DFT results

r2SCAN+D3(BJ) predicts that monoclinic Sb2STe2 (#8) has a calculated smallest direct gap of 0.433 eV.

MACE-MPA-0 (machine-learned potential) gives a two-dimensional structure of CrCl3 (in-plane εxx = εyy = +1%) an energy relative to the unstrained cell of 1.255 meV/atom and a mean in-plane stress, positive in tension of 0.473 N/m.

r2SCAN gives Ba2FeNbO6 (Amm2) (spins ferromagnetic) a density of states within about 0.4 eV of the Fermi level of 0.108 states/eV per atom, a spin polarisation near the Fermi level of -48.38 % and a largest spin moment on one atom of 3.988 μB.

PBEsol predicts that BaCaZr2O6 (P4/mmm) (at 5 GPa) has a volume of 14 Å³ per atom.

PBE+U predicts that ZnCdCu2F8 (I422) has a magnetic moment of 0.2 μB per atom.

HSE06 predicts that double perovskite Ba2CoMoO6 has a calculated band gap of 0.0 eV.

PBE predicts that Sc2CN (P4/mmm) has a density of states within about 0.2 eV of the Fermi level of 0.443 states/eV per atom and a mean Fermi velocity of 5.217 10⁵ m/s.

MACE-MPA-0 (machine-learned potential) predicts that orthorhombic Na12Hg2CuAgO8 (#38) has a lowest optical phonon at the zone centre (negative if imaginary) of -32.61 cm⁻¹.